Simulation summary

gas-phase ligand-exchange reaction ScH2Cl + BH3 → ScH3 + BH2Cl by ωB97X-D3(BJ) -> Sc–H internuclear separation for the new bond in the first-listed product 1.82 Å, MBO of the newly formed Sc–H bond in product 1 0.96, q_Hirshfeld(Sc) in product 1 0.73 e